DFT-LDA gives monoclinic In$_{2}$Al$_{2}$P$_{3}$Bi [Pm] a mean atomic volume of 24.8 Å³ per atom.
MACE-MPA-0 (machine-learned potential) gives rhombohedral CaSnO$_{2}$ [R3m] a ΔH$_{f}$ of -2.04 eV atom⁻¹.
rev-vdW-DF2 predicts that orthorhombic TiTaSiGe [Pmmm] (+2% biaxial strain in the (001) plane, other dimensions held) has a density of states within about 0.2 eV of the Fermi energy of 0.489 states/eV per atom, a strain energy per atom of 11.65 meV atom⁻¹ and an average in-plane normal stress (+ tensile, − compressive) of 5.519 GPa.
DFT (PBEsol) gives tetragonal Mg$_{2}$RuRhNi$_{4}$C$_{2}$ [I4/mmm] a ΔH$_{f}$ of -0.18 eV atom⁻¹.